r2SCAN+rVV10 run on ferroelectric t-PbZr₀.₅Ti₀.₅O₃(001) (P4mm) between (001)-oriented chromium plates with no voltage across them, 17 cation planes thick, ending in (Zr,Ti)O2, ordered alloy, bcc Cr strained to fit the film, abrupt single-domain model, planes counted from the interface that the polarization points away from (remark: not checked against measurements) finished: average cation charge from Bader analysis in cation layer 13 = 2.46 e, average cation charge from Bader analysis in cation layer 14 = 1.40 e, average cation charge from Bader analysis in cation layer 15 = 2.46 e, average cation charge from Bader analysis in cation layer 16 = 1.38 e, average cation charge from Bader analysis in cation layer 17 = 1.92 e
r2SCAN+rVV10 run on ferroelectric t-KNbO₃(001) (P4mm) between (001)-oriented gold plates with no voltage across them, film of 16 cation planes ending in NbO₂ below and KO above, gold (fcc) electrodes adopting the film's in-plane lattice, abrupt single-domain model, polarized toward the top interface by spontaneous reversal from the opposite polarity, planes counted from the interface P points away from (remark: not checked against measurements) finished: average cation charge from Bader analysis in cation layer 13 = 2.84 e, average cation charge from Bader analysis in cation layer 14 = 0.84 e, average cation charge from Bader analysis in cation layer 15 = 2.81 e, average cation charge from Bader analysis in cation layer 16 = 0.83 e